DFT results

a vacuum-separated ZrO<sub>2</sub> (001) slab containing 6 cation planes and constructed from the non-centrosymmetric orthorhombic structure (space group Pca2_1) (bulk polarization along c, both surfaces with 1 HCl adsorbed apiece per 27 Å² cell, surface polarity assigned as cleaved) was studied in HSE06 on r²SCAN+rVV10 geometries (remark: not checked against measurements; the film left that phase as it relaxed, and what it became depends on the search; sensitive to the arrangement of H; the k-mesh can miss a band edge), where its ionization potential of the positively poled surface equals 7.88 eV, its ionization energy of the negative polar surface equals 8.16 eV, its E<sub>vac</sub> − E<sub>CBM</sub> at the positive polar face equals 2.89 eV, its P− surface electron affinity equals 3.17 eV and its calculated E<sub>g</sub> (counting any surface states) equals 5.0 eV. a free-standing (100) film of 6 cation layers cut from polar orthorhombic (Pca21) Hf0.5Zr0.5O2 (polar axis c, Hf and Zr in alternate planes, bare) was studied in r²SCAN+rVV10 (remark: not checked against measurements; the k-mesh can miss a band edge), where its ionization potential of the positively poled surface equals 7.38 eV, its ionization energy of the negative polar surface equals 7.58 eV, its E<sub>vac</sub> − E<sub>CBM</sub> at the positive polar face equals 3.50 eV, its P− surface electron affinity equals 3.70 eV and its calculated E<sub>g</sub> (counting any surface states) equals 3.9 eV. Within r²SCAN+rVV10, a freestanding HfO<sub>2</sub> membrane with (001) faces and 3 cation layers, derived from the tetragonal P42/nmc polymorph (hkl relative to a 3.6 Å × 3.6 Å × 5.2 Å cell, unpassivated, symmetry enforced) (remark: the same calculation in HSE06 missed its lab check; keeps its phase only while its symmetry is held; the k-mesh can miss a band edge) is found to have an ionisation potential from the bulk valence band maximum averaged over the two faces of 8.07 eV.